Simulation summary

formula & symmetry & system & method & result \\
\hline
AgPdEuAs2 & P4/nmm, #129 & - & MACE-MPA-0 (machine-learned potential) & lowest q = 0 optical phonon frequency ν_opt (minus sign if imaginary) 37.10 cm⁻¹ \\
Te3MoO12 & P4/mmm & - & DFT-PBEsol & computed E_g 0.00 eV \\
NbTaC2 & P-6m2, #187 & (0001) biaxial strain, ε = +0.8% & SevenNet-l3i5 (machine-learned potential) & V/N 13.5 Å^3/atom \\
CdI2-type HfS2 & - & (0001) biaxial strain, ε = -1.5% & HSE06@PBE & computed direct band gap 2.688 eV \\